Calculated properties

We ran DFT-r2SCAN on cubic Sr2AlRhO6 in Fm-3m (remark: With all its spins parallel, the crystal lies 13 meV per spin above this order in r2SCAN, which is far more than in the model. So its spins don't follow the model, and none of these values can be relied on) and found that its Curie Weiss temperature is 54 K.

When Mn2Al in I4/mmm is calculated with DFT-r2SCAN (remark: With all its spins parallel, the crystal lies 41 meV per spin above this order in r2SCAN, which is far less than in the model. So its spins don't follow the model, and none of these values can be relied on), the Curie Weiss temperature is -2110 K.

When monoclinic Y2Fe2Ga2C in C2/m is calculated with DFT-r2SCAN, the Curie Weiss temperature is 52 K.

When orthorhombic Sr2ZnRuO5 in Cmc2_1 is calculated with DFT-r2SCAN, the Curie Weiss temperature is -87 K.

When Mn3Al in Pmmm is calculated with DFT-r2SCAN, the Curie Weiss temperature is -524 K.

We ran DFT-r2SCAN on tetragonal V4Zn5 in I4/mmm (remark: The state that began with all its spins parallel has moments of quite other sizes, and lies 4.6 meV per spin above this order in r2SCAN, which is far less than in the model. So its spins don't follow the model, and none of these values can be relied on) and found that its Curie Weiss temperature is -9.7 K.

When tetragonal Nb5Cr4Ru in P4/mmm is calculated with DFT-r2SCAN, the Curie Weiss temperature is 474 K and the magnon bandwidth is 587 meV.

We ran DFT-r2SCAN on trigonal MgRu2O6 in P-31m and found that its Curie Weiss temperature is -448 K.

When cubic Co2ZnSi in Fm-3m is calculated with DFT-r2SCAN, the Curie Weiss temperature is -53 K.

We ran DFT-r2SCAN on K3NaTc2O8 in C2/m and found that its Curie Weiss temperature is 4.3 K.

When SrFe4O8 in P-1 is calculated with DFT-r2SCAN, the Curie Weiss temperature is -499 K.

When hexagonal Zr6CrAl2 in P-62m is calculated with DFT-r2SCAN, the Curie Weiss temperature is -498 K.

We ran DFT-r2SCAN on Y6Co2Sn in Immm and found that its Curie Weiss temperature is 316 K.

We ran DFT-r2SCAN on LaCoSi2 in Cmcm (remark: The state that began with all its spins parallel has lost its moments, and lies 2.5 meV per spin above this order in r2SCAN, which is far less than parallel spins do in the model. So its spins don't follow the model, and none of these values can be relied on) and found that its Curie Weiss temperature is -198 K.

We ran DFT-r2SCAN on Cr2NiRu in P4/mmm and found that its Curie Weiss temperature is -513 K and its slowest magnon speed is 100 km/s.

When hexagonal Nb6FeP2 in P-62m is calculated with DFT-r2SCAN, the Curie Weiss temperature is -111 K.